Formula; Case; Theory; Remark; Result
hydrolytic Zr–N bond scission by H2O in aqueous solution (oxidised zirconium nitride surface modelled as a Zr(OH)3-NHZr(OH)3 cluster); +3 explicit H2O, pure H2O, hydrolysis; ωB97M-V/C-PCM//B3LYP-D4; "this method missed its lab check; rough, as its top isn't a saddle; the metal has fewer neighbors than in many solids, so may react far more easily than its film; the metal may hold too few waters; ωB97M-V's barriers on metals are below measured ones; forms with a further bridge, which can be much lower, were left out"; "Gibbs energy barrier at 25 °C (largest rise from the reactants or any minimum reached first) 67.5 kJ/mol; log10 of the Eyring rate per bond in s⁻¹ (25 °C, in pure water) 1.0"
HF2⁻-mediated cleavage of the Si–N bond in the Si-rich SiN_x cluster Si(SiH3)2(NH2)–NHSiH3 in aqueous solution; 3 additional explicit waters, etchant concentration 1 mol/L, associative mechanism, alternative to the lowest-energy path located; ωB97M-V/SMD//B3LYP-D4; "this method missed its lab check; ωB97M-V's Si-N barriers are far below those from measured etch rates"; Gibbs energy barrier at 25 °C (largest rise from the reactants or any minimum reached first) 52.6 kJ/mol
the aqueous cleavage of the Hf-O bond of HfF3-OSi(OH)3 (a cluster model of a silicate of Hf) by OH⁻; 3 further explicit waters, etchant at 1 mol/L, hydrolysis; ωB97M-V/C-PCM//B3LYP-D4; "this method missed its lab check; the metal has fewer neighbors than in many solids, so may react far more easily than its film; the metal may hold too few waters; ωB97M-V's barriers on metals are below measured ones; forms with a further bridge, which can be much lower, were left out"; "Gibbs energy barrier at 25 °C (largest rise from the reactants or any minimum reached first) 69.5 kJ/mol; log10 of the Eyring rate per bond in s⁻¹ (25 °C, 1 mol/L of etchant) 0.6"
Hf-O bond breaking by aqueous HF/H3O⁺ etchant in the HfF3-OSi(OH)3 cluster model of Hf silicate; 3 additional explicit water molecules, 1 M preassociated etchant, incoming ligand binds to the metal first; PBE0-D3(BJ)/SMD//B3LYP-D4; "this method missed its lab check; B3LYP-D4 and ωB97M-V disagree, so the saddle may be misplaced; the metal has fewer neighbors than in many solids, so may react far more easily than its film; the metal may hold too few waters; ωB97M-V's barriers on metals are below measured ones; forms with a further bridge, which can be much lower, were left out"; "Gibbs energy barrier at 25 °C (largest rise from the reactants or any minimum reached first) 47.5 kJ/mol; log10 of the Eyring rate per bond in s⁻¹ (25 °C, 1 mol/L of preassociated etchant) 4.5"
breaking of the Si-H bond of Si(OH)3-H by OH⁻ ions accompanied by N(CH3)4⁺ in aqueous solution; reactants plus 3 explicit H2O, preformed etchant complex conc. 1 M, associative mechanism, alt. to lowest path found; PBE0-D3(BJ)/SMD//B3LYP-D4; this method missed its lab check; Gibbs energy barrier at 25 °C (largest rise from the reactants or any minimum reached first) 58.3 kJ/mol
the aqueous cleavage of the Si-N bond of SiF3-N(CH3)2 (a cluster model of SiCN) by HF; 3 further explicit waters, etchant at 1 mol/L, associative path; ωB97M-V/C-PCM//B3LYP-D4; "this method missed its lab check; rough, as its top isn't a saddle; ωB97M-V's Si-N barriers are far below those from measured etch rates"; "Gibbs energy barrier at 25 °C (largest rise from the reactants or any minimum reached first) 58.7 kJ/mol; log10 of the Eyring rate per bond in s⁻¹ (25 °C, 1 mol/L of etchant) 2.5"
cleavage of Si(SiH3)F2-H at the Si-H bond by OH⁻ in the presence of N(CH3)4⁺ in aqueous solution, as a model of silicon; 3 extra explicit H2O, [preassociated etchant] = 1 M, associative mechanism; ωB97M-V/SMD//B3LYP-D4; "this method missed its lab check; another path, with a much lower barrier, may be taken instead"; "Gibbs energy barrier at 25 °C (largest rise from the reactants or any minimum reached first) 66.0 kJ/mol; log10 of the Eyring rate per bond in s⁻¹ (25 °C, 1 mol/L of preassociated etchant) 1.2"
Si–Si oxidation reaction between the ClO⁻ anion and the SiHF2–SiH3 molecular cluster model of silicon in water; with 3 more explicit water molecules and 1 mol dm⁻³ etchant, oxidation in more than one step, not the most favourable route found; ωB97M-V/SMD//B3LYP-D4; "this method missed its lab check; rough, as a constrained structure stands in for a saddle; only the oxidant's O transfer was searched, and its Cl transfer may be much faster"; Gibbs energy barrier at 25 °C (largest rise from the reactants or any minimum reached first) 49.7 kJ/mol
H3PO4 attack on a Zr(OH)3-OZr(OH)3 cluster representing ZrO2 with Zr–O bond rupture in aqueous medium; microsolvated with 1 extra explicit H₂O, c(etchant) = 1 mol L⁻¹, new group adds to the metal first; ωB97M-V/SMD//B3LYP-D4; "this method missed its lab check; the metal has fewer neighbors than in many solids, so may react far more easily than its film; the metal may hold too few waters; ωB97M-V's barriers on metals are below measured ones; forms with a further bridge, which can be much lower, were left out"; "Gibbs energy barrier at 25 °C (largest rise from the reactants or any minimum reached first, even off the path) 58.6 kJ/mol; log10 of the Eyring rate per bond in s⁻¹ (25 °C, 1 mol/L of etchant) 2.5"
F⁻-induced cleavage of the Si-C bond of Si(OH)3-CF3 in water (cluster model of an as-deposited or plasma-treated low-k film); 3 additional explicit H₂O, etchant at 1 mol L⁻¹, associative reaction path; ωB97M-V/SMD//B3LYP-D4; this method missed its lab check; "Gibbs energy barrier at 25 °C (largest rise from the reactants or any minimum reached first) 67.6 kJ/mol; log10 of the Eyring rate per bond in s⁻¹ (25 °C, 1 mol/L of etchant) 1.0; log10 of the second-order Eyring rate constant per bond in L mol⁻¹ s⁻¹ (25 °C, dilute limit) 5.2"
the aqueous oxidation of the Si-Si bond of SiHF-Si on an edge of a ten-atom cage cut from silicon and capped with H, as on a (100) face (a cluster model of silicon) by H2O2 with NH3; 3 further explicit waters, etchant at 1 mol/L, its parts already together, multistep oxidation; ωB97M-V/C-PCM//B3LYP-D4; this method missed its lab check; "Gibbs energy barrier at 25 °C (largest rise from the reactants or any minimum reached first) 30.4 kJ/mol; log10 of the Eyring rate per bond in s⁻¹ (25 °C, 1 mol/L of preassociated etchant) 7.5"
the aqueous cleavage of the Si-F bond of Si(OH)3-F by acid hydrolysis with H3O⁺; 6 further explicit waters, etchant at 1 mol/L, associative path; LC-ωPBE-D3(BJ)/SMD//B3LYP-D4; "this method missed its lab check; probably too high, as the hydronium must stay beside the bond"; "Gibbs energy barrier at 25 °C (largest rise from the reactants or any minimum reached first) 76.7 kJ/mol; log10 of the Eyring rate per bond in s⁻¹ (25 °C, 1 mol/L of etchant) -0.6"
the aqueous cleavage of the Si-N bond of SiF3-NHSiF3 (a cluster model of silicon nitride) by HF with H3O⁺; 3 further explicit waters, etchant at 1 mol/L, its parts already together, associative path; PBE0-D3(BJ)/SMD//B3LYP-D4; "this method missed its lab check; rough, as its top isn't a saddle; ωB97M-V's Si-N barriers are far below those from measured etch rates"; "Gibbs energy barrier at 25 °C (largest rise from the reactants or any minimum reached first) 31.8 kJ/mol; log10 of the Eyring rate per bond in s⁻¹ (25 °C, 1 mol/L of preassociated etchant) 7.2"
the aqueous cleavage of the Si-As bond of SiH2(OH)-AsH2 (a cluster model of arsenic-doped silicon) by water (helped by NH3); 3 further explicit waters, etchant at 1 mol/L, associative path; ωB97M-V/SMD//B3LYP-D4; this method missed its lab check; "Gibbs energy barrier at 25 °C (largest rise from the reactants or any minimum reached first) 52.9 kJ/mol; log10 of the Eyring rate per bond in s⁻¹ (25 °C, 1 mol/L of etchant) 3.5; log10 of the second-order Eyring rate constant per bond in L mol⁻¹ s⁻¹ (25 °C, dilute limit) 3.5"
reaction in which H2O2 oxidizes the Si-Si bond of the silicon model cluster Si(OH)3-SiH(SiH3)2 in water; with 3 more explicit water molecules and 1 mol dm⁻³ etchant, oxidation in more than one step, not the most favourable route found; ωB97M-V/C-PCM//B3LYP-D4; this method missed its lab check; Gibbs energy barrier at 25 °C (largest rise from the reactants or any minimum reached first) 114.4 kJ/mol
aqueous-phase oxidation of SiH2(GeH3)-GeH3 (a cluster representing SiGe) at the Si-Ge bond by the HO2⁻ ion; oxidation via a stepwise pathway, no additional explicit solvent water, etchant at 1 M; r2SCAN-D4/SMD//B3LYP-D4; "this method missed its lab check; another path, with a much lower barrier, may be taken instead; with so few waters the barrier may be far off; ωB97M-V's barriers for Ge and SiGe are far above those from measured etch rates"; "Gibbs energy barrier at 25 °C (largest rise from the reactants or any minimum reached first) 26.1 kJ/mol; log10 of the Eyring rate per bond in s⁻¹ (25 °C, 1 mol/L of etchant) 8.2"